Simulation summary

Ca3IrAl3Si2 [P-62m]
functional: r²SCAN
formation energy per atom: -0.61 eV per atom

In<sub>7</sub>GaAl<sub>2</sub>P<sub>6</sub>As<sub>4</sub> [C2, no. 5]
functional: GGA-PBEsol
remark: doubtful: it relaxed to a cell whose proportions differ from the given one's by over 8%
formation energy per atom: -0.26 eV per atom